We ran LDA on Ba2BN2H (space group R-3m, no. 166) and found that its mean electron effective mass is 0.83 m_e.

We ran GGA-PBEsol on NbAlMg2O6 (space group Fm-3m, no. 225) and found that its mean electron effective mass is 0.32 m_e.

We ran r2SCAN+D4 on Na4K2Rb2Se3S (space group I4mm, no. 107) and found that its mean electron effective mass is 0.28 m_e.

When YHSSe (space group P21/m, no. 11) is calculated with mTASK, the mean electron effective mass is 1.36 m_e.

When Au4SnGe3As4 (space group P1) is calculated with HSE, the mean electron effective mass is 0.13 m_e.

We ran LAK on KNaSn2Br6 (space group R3) (remark: doubtful) and found that its mean electron effective mass is 0.69 m_e.

When PdCaF6 (space group Fm-3m, no. 225) is calculated with r2SCAN+SOC (remark: doubtful), the mean electron effective mass is 1.76 m_e.

When ZnMg2N2 (space group C2/m, no. 12) is calculated with r²SCAN, the mean electron effective mass is 0.21 m_e.